First-principles data

1. gaseous YH(NEtMe)2⁺, doublet, rearranged, cation of: bis(ethylmethylamido)hydridoyttrium: ωB97X-D3(BJ) zero-point energy 6.090 eV
2. gaseous TiCl4(py), name: tetrachloro(pyridine)titanium: ωB97X-D3(BJ) zero-point energy 2.668 eV
3. gaseous TeH(hmds)⁺, doublet, cation of: (bis(trimethylsilyl)amido)hydridotellurium: ωB97X-D3(BJ) zero-point energy 6.483 eV
4. gaseous NbCl5(C2H4), name: pentachloro(ethylene)niobium: ωB97X-D3(BJ) zero-point energy 1.674 eV
5. gaseous Mo(CO)5(py)⁺, doublet, cation of: pentacarbonyl(pyridine)molybdenum: ωB97X-D3(BJ) zero-point energy 3.616 eV
6. gaseous Hf(NiPr2)(OMe)3⁺, doublet, cation of: (diisopropylamido)trimethoxohafnium: ωB97X-D3(BJ) zero-point energy 8.741 eV
7. gaseous ScCl2(NHtBu)⁻, doublet, anion of: (tert-butylamido)dichloroscandium: ωB97X-D3(BJ) zero-point energy 3.781 eV
8. gaseous MoCl2(NCMe)2⁻, doublet, rearranged, anion of: bis(acetonitrile)dichloromolybdenum: ωB97X-D3(BJ) zero-point energy 2.620 eV
9. gaseous Mn(OH)(hfac)⁻, quintet, anion of: (hexafluoroacetylacetonato)(hydroxo)manganese: ωB97X-D3(BJ) zero-point energy 2.102 eV
10. gaseous MgCp(OtBu)⁻, doublet, anion of: (tert-butoxo)(cyclopentadienyl)magnesium: ωB97X-D3(BJ) (remark: the ion is at best metastable) zero-point energy 5.661 eV
11. gaseous Co(iPr-amd)2, name: bis(N,N'-diisopropylacetamidinato)cobalt: ωB97X-D3(BJ) zero-point energy 13.351 eV